First-principles data

Formula	Symmetry	Case	experiment	Theory	Remark	Result
LiNbO3-type TiFeO3	-	(0001)-plane biaxial strain: +0.75%	-	LDA	-	net magnetization 0.80 μB/atom
Co2Au	I4/mmm	-	-	SevenNet-0 (machine-learned potential)	-	ΔH_f 0.23 eV atom⁻¹
H4MgZnO4	C2/m	uniaxial strain ε = +0.75% along [010]	-	PBE+D3(BJ)	-	volume 8.1 Å³/atom
2H-tungsten(IV) selenide	-	(0001)-plane biaxial strain: -3%	unstrained WSe2 (layer-type, P63/mmc): band gap 1.2 eV	PBE+D3(BJ)	-	calculated band gap 0.84 eV
AgSbTi2O6	R3	-	-	MACE-MPA-0 (machine-learned potential)	-	ΔH_f -2.27 eV atom⁻¹
Li3Ge2	P4/mbm	-	-	GGA-PBE	-	volume 16.8 Å³/atom
AlB3P4	P-43m	uniaxial strain ε = +1.5% along [111]	-	GGA-PBEsol	doubtful	total (electronic + ionic) dielectric constant 10.5
NiAl2	P-3m1	-	-	GGA-PBEsol	-	product of resistivity and electron mean free path along the c direction 8.874 10⁻¹⁶ Ω m²